Calculated properties

HSE06 at r2SCAN's lattice predicts that a Si–Si defect pair (Si_{Hf}–Si_{Hf}) in monoclinic hafnia (charge -2, C1 symmetry, local vibrational mode: the 2nd highest of 2, mainly a stretch of O-Si) (remark: its lab check passed, but had no case like this; may lie within the host's longitudinal optical band) has a vibrational frequency in the harmonic approximation of 867 cm^-1.
PBEsol at r2SCAN's lattice predicts that a N–Sn defect pair (N_{O}–Sn_{Si}) in alpha-quartz silica (space group P3221) (charge 0, C1 symmetry, local vibrational mode: the only one, mainly a stretch of Si-N, in a phonon gap) (remark: its lab check passed, but had no case like this) has a vibrational frequency in the harmonic approximation of 914 cm^-1.
DFT (PBEsol) predicts that the band of the Si-N stretch of N bonded to two C, Hf and Si (mixed with the skeletal bend at N bonded to two C, Hf and Si; one mode per cell) at the reacting site after the step Hf(NEtMe)4 → Hf(NEtMe)3* + NEtMe* on p(2×2) asymmetric-dimer phase of bare Si(100) (in-plane cell area of 1.2 nm²) (remark: the product may have lower forms) has a vibrational frequency in the harmonic approximation of 607 cm^-1.
rev-vdW-DF2 gives the band of the skeletal bend at Al bonded to six O (mixed with the Hf-O stretch of O bonded to three Al and Hf; antisymmetric Al-O stretch of O bonded to three Al and Hf; one mode per cell) at the reacting site after the step HfCl4 → HfCl3* + Cl* on bare α-Al2O3(0001) (1.4 nm² cell) (remark: such values missed their lab check in r2SCAN+rVV10; the product may have lower forms) a vibrational frequency in the harmonic approximation of 740 cm^-1.
PBEsol at r2SCAN's lattice predicts that a P–H defect pair (P_{Si}–H_{i}) in β-silicon nitride (charge 0, Cs symmetry, local vibrational mode: the highest of 3, mainly a stretch of N-H) has a vibrational frequency in the harmonic approximation of 3487 cm^-1.